In2SnSTe2 (space group P3m1) by PET-MAD-S 1.6 (machine-learned potential) -> ΔHf -0.39 eV per atom
Na2InBiBr6 (space group R3, rhombohedral) by DFT (PBEsol) -> Debye characteristic temperature from elastic data 112.2 K
Ba2SiO4 (space group P21/m, monoclinic), biaxially strained by -2.4% in the (100) plane by HSE06 hybrid DFT -> longest Si bond length in the first coordination shell 1.639 Å, relative change in the (100) interplanar spacing 2.236 %
Fe5Co6In (space group Immm), -0.8% biaxial strain in the (001) plane by HSE06 hybrid DFT -> average DOS within approximately ±0.4 eV of the Fermi level 0.141 states/eV per atom, near-EF spin polarization 60.09 %, maximum local spin moment 3.253 Bohr magnetons
Pd5Cu (space group Cmmm), +0.75% biaxial strain in the (001) plane by PET-OMAD-S (machine-learned potential) -> E_strain 0.542 meV/atom, average in-plane stress (tensile positive) 0.817 GPa
VPd2 (space group Immm, orthorhombic), biaxially strained by +1% in the (010) plane by rev-vdW-DF2 -> average DOS within approximately ±0.2 eV of the Fermi level 0.851 states/eV per atom, average Fermi velocity 3.887 10⁵ m/s
ScZr4In (space group Cmmm, orthorhombic) by HSE12s+SOC -> mean atomic volume 23.3 Å³ per atom
Sc3RuCoGa4 (space group P-6, hexagonal), biaxially strained by -2.4% in the (0001) plane by DFT (PBEsol) -> average DOS within approximately ±0.2 eV of the Fermi level 0.592 states/eV per atom, E_strain 10.85 meV/atom, average in-plane stress (tensile positive) -4.259 GPa